Simulation summary

Within r²SCAN+rVV10, orthorhombic Ge<sub>2</sub>Te<sub>2</sub>S [Cmc2<sub>1</sub>] is found to have a states at Fermi level with spin-orbit coupling of 0.41 per eV per atom.
Within r²SCAN+rVV10, rhombohedral Al<sub>2</sub>P<sub>2</sub>Se<sub>6</sub> [R3] is found to have an electron density of states mass of 0.39 m_e, an effective density of conduction states at 300 K of 6.1e+18 per cm³, a distance to the next conduction band of 1.13 eV, a hole mass of 0.66 m_e, a hole density of states mass of 4.3 m_e and an effective density of valence states at 300 K of 2.2e+20 per cm³.
monoclinic Lu<sub>2</sub>Co<sub>3</sub>Si<sub>5</sub> [C2/c] was studied in r2SCAN, where its formation energy equals -0.7 eV per atom.
Within r2SCAN, orthorhombic BaSrGaGe [Amm2] is found to have a nearest neighbours (Ga–Ge) of 2.65 Å, a nearest neighbours (Sr–Ga) of 3.35 Å and a nearest neighbours (Ba–Ge) of 3.41 Å.